| compound | space group | case | functional | result |
|---|---|---|---|---|
| Cs<sub>2</sub>SiS<sub>3</sub> | C2/m | +1% uniaxial deformation along [100] | HSE06 | longest distance from S to its first shell of neighbours 2.198 Å; mean transverse strain -0.219 % |
| AgInGa<sub>5</sub> | P4/mmm | +2.4% isotropic strain within the (110) plane | r²SCAN | density of states within about 0.2 eV of the Fermi level 0.343 states/eV per atom; mean in-plane stress, positive in tension 0.484 GPa |